DFT results

Task: estimate the HSE06 on r2SCAN+rVV10 geometries result for a Pca2_1 ZrO2 (100) slab in vacuum (6 cation layers) (bulk P along [001], NH-substituted surfaces (1 O replaced per 26 Å² on each)) (remark: not checked against measurements; sensitive to the arrangement of H; the k-mesh can miss a band edge).
Answer: energy from the valence band maximum to the vacuum level (average of both surfaces) 6.27 eV, average electron affinity (EA) of the top and bottom surfaces 2.28 eV and computed bandgap energy (counting any surface states) 3.99 eV

Task: estimate the one-shot HSE06 on r2SCAN+rVV10 orbitals and geometries result for a free-standing (110) slab of nonpolar orthorhombic (Pbcn) Hf0.5Zr0.5O2 with 6 cation layers (orientation given in the axes of a 5.0 × 5.7 × 5.2 Å cell, Hf planes alternating with Zr planes, both faces clean) (remark: not checked against measurements; the k-mesh can miss a band edge).
Answer: energy from the valence band maximum to the vacuum level (average of both surfaces) 7.39 eV, average electron affinity (EA) of the top and bottom surfaces 1.62 eV and computed bandgap energy (counting any surface states) 5.78 eV